DFT results

compound  symmetry  case  functional  remark  result
tetragonal SrTiO3(001) (SrO termination), clean at the outset, after O→Cl exchange of 2.5 O per nm² with 2 Cl per O removed  -  removal of one surface atom as SrCl2(g), 1.21 nm² cell  rev-vdW-DF2//r²SCAN+rVV10  not checked against measurements; a rebuilt layer, which a real surface needn't reach; an upper bound  energy required for removal at the least strongly held site found, any ligands being taken from the surface 3.54 eV
gaseous Cr(CO)5(CNMe)  -  name: pentacarbonyl(methyl isocyanide)chromium  ωB97M-V//ωB97X-D3(BJ)  the double hybrid and the other functionals disagree  vertical ionisation energy (VIE) 7.37 eV
Ru  P63/mmc  ordered alloy with Y substituting for 1 of 16 Ru atoms, neutral Ru15Y cell of symmetry P-6m2, in tension along [0001], other stresses relaxed  r²SCAN  run without spin, though a magnetic state lies lower at the highest stress  strain energy at 15% tensile strain 258.2 meV atom⁻¹; strain energy at 17.5% tensile strain 317.0 meV atom⁻¹; strain energy at 20% tensile strain 374.5 meV atom⁻¹
amorphous In-Ga-Zn oxide (In:Ga:Zn = 2:1:3)  -  O atom (bonded to 1 In and 3 Zn; 3.44 Å from the defect) at an O vacancy with one H 2.6 Å away (charge -1; as H on metal; the missing O was bonded to 3 In and 1 Zn; the metals nearest to the vacant site are In at 1.8 Å, Zn at 2.3 Å, In at 2.3 Å, In at 2.6 Å and Zn at 2.8 Å)  LAK on r²SCAN geometries  such values missed their lab check; a learned potential made the glass; it may ionize in a larger cell; metals trap two of the electrons, and in HSE06 such forms are almost never as stable as charge +1  ¹⁷O QCC (C_Q) 2.43 MHz
Ta(NMe2)5 adsorbed on bare NiSi(010), in the setting Pnma, whose b is the shortest axis  -  coverage 0.44 per nm², intact  rev-vdW-DF2  the thin slab distorts; the surface is metastable, as it has a lower form; at best metastable, as a reacted form is lower in r2SCAN+rVV10  d_min(N_ads-Si_surf) 2.02 Å
a-Al2O3/a-In3GaZn2O8 stack  -  Al atom (bonded to 5 O at 1.82 to 2.06 Å; 2.3 Å from the defect's centre; 5.5 Å into the amorphous Al2O3 from the other interface) at an O vacancy (charge +2; 4.2 Å into the amorphous Al2O3 from the interface) in a stack  HSE06 ΔSCF  atoms' shifts narrowly missed their lab check; one small model of the interface; includes a wider rearrangement of the stack; an unsure alignment; the frozen core made Al's shifts 12% off in test molecules  Al 2p core-level shift relative to the same atom in the defect-free structure 0.74 eV
silanol-terminated SiO2(101) in the α-cristobalite structure, α_OH = 4.9 OH/nm² (single silanols only)  -  reaction O-Zr(NMe2)3* + O3 → O-Zr(NMe2)2(NMeCH2-OOOH)* (oxidant's insertion; following O-H* + Zr(NMe2)4 → O-Zr(NMe2)3* + HNMe2; the grafted Zr is bonded to one O and one OH of the surface), 1.63 nm² cell  r²SCAN+rVV10  not checked against measurements; other bonds change too; the starting surface has a lower form  product energy referenced to the separated reactants -2.61 eV
cubic Si  Fd-3m  O_Si at the 30° Shockley partial, Burgers vector 1/6⟨112⟩, line along ⟨110⟩, glide plane (111), core structure: glide set, with its core atoms paired along the line, one defect per 15.4 Å of line  r²SCAN  this method missed its lab check  binding energy to the dislocation (positive = attractive) at a Fermi level 0.14 eV above the VBM 1.74 eV; binding energy to the dislocation (positive = attractive) at a Fermi level 0.73 eV above the VBM 1.56 eV
rupture of the Si–O linkage of Si(OSiH3)(OH)2-OSiH3 (a molecular model of SiO2) on attack by HF together with H3PO4 in water  -  3 further explicit waters, etchant at 1 mol/L, its parts already together, associative path  ωB97M-V/C-PCM//B3LYP-D4  this method missed its lab check  Gibbs free energy of the product complex relative to the separated reactants at 25 °C 16.7 kJ mol⁻¹
bare Cu(111) surface  -  Si atom (in BrH2Si; bonded to 2 H and Br, and to 3 Cu of the surface) of reacted SiH2Br2 (split into BrH2Si (on Cu) and Br (on Cu)), coverage 1.14 per nm²  RPBE ΔSCF on r²SCAN+rVV10 geometries  its lab check passed, but had no case like this; other products may be lower  Si 2p3/2 core-level binding energy (CLBE, Fermi-level reference, aligned to one measured peak) 100.26 eV
hexagonal ZrB2  P6/mmm  diffusion of interstitial Ir  r²SCAN  not checked against measurements; may not be converged with the cell's size  solution energy at the highest saddle point, relative to bulk Ir 11.27 eV
orthorhombic HfO2  Pca21  defect pair of Al on the Hf site and N on the O site, charge -1, spin 1/2, on the O site with 3 Hf at a mean 2.10 Å, about C1 symmetry, nucleus: O with 3 Hf at 2.02 to 2.16 Å, 2.69 Å from the atom with the most spin  PBEsol on HSE06 geometries  the electron may be partly the host's own  isotropic hyperfine interaction with the oxygen-17 nucleus -12.5 MHz; anisotropic part b of the ¹⁷O hyperfine interaction (A∥ = a_iso + 2b) -8.98 MHz; e²qQ/h for ¹⁷O 1.44 MHz; ∫(ρ↑ − ρ↓) dV over the atom's Voronoi cell 0.056 electrons
hydroxylated (001) face of anatase-phase TiO2 bearing 4.7 terminal OH groups per square nanometer  -  surface O atom (bonded to H and 2 Ti; 1.3 Å below the adsorbate-free surface's top heavy atom) beside intact adsorbed SiHCl3, coverage 0.78 per nm²  r²SCAN on r²SCAN+rVV10 geometries  the real surface's full reconstruction is left out  ground-state q_Bader(O) -1.29 e; final-state partial charge on O from Bader analysis, including the charge of the core hole -0.89 e
β-Si3N4(0001) with 6.0 NH2 and 6.0 NH per nm²  -  etch step (*N)ZrF3 + HF(g) + H2O(g) → *NH + H2O(g) + ZrF4(g) (HF breaking the last Zr-N back bond, with H2O as the proton's relay; once the site has reacted with 2 HF; Zr in place of the reacting Si atom; the site also has a dative bond to *NH2), 1.50 nm² cell  transition-state theory on HSE06-D3(BJ)//r²SCAN+rVV10 with a ωB97M-V cluster correction  r2SCAN+rVV10 missed its lab check on barriers; a higher saddle may lie on the way; the products lie above the transition state  base-10 logarithm of the first-order rate constant in s⁻¹ for reaction of the adsorbed reactant at 25 °C -7.2; base-10 logarithm of the first-order rate constant in s⁻¹ for reaction of the adsorbed reactant at 250 °C 1.2; base-10 logarithm of the first-order rate constant in s⁻¹ for reaction of the adsorbed reactant at 600 °C 5.6
gas-phase protolysis MoCp2Cl2 + HI → MoCp2ClI + HCl  -  -  r²SCAN-D4//ωB97X-D3(BJ)  the same calculation in ωB97M-V missed its lab check on activation energies; spin-contaminated  activation enthalpy ΔH‡ at 298 K for the singlet pathway from isolated reactants 55.2 kJ mol⁻¹
a-InGaZnO4 (cooling rate 3 K/ps)  -  O atom (bonded to 2 In, 1 Ga and 1 Zn; to 2 In and 1 Ga without the defect; 2.99 Å from the defect) at an O vacancy holding two H (charge 0; as two H on metals; the missing O was bonded to 2 In and 2 Zn; nearest metals In at 2.0 Å, Zn at 2.0 Å, Zn at 2.2 Å, In at 2.7 Å and Ga at 3.3 Å)  HSE06 on r²SCAN geometries  such values missed their lab check; a learned potential made the glass  ¹⁷O QCC (C_Q) -2.68 MHz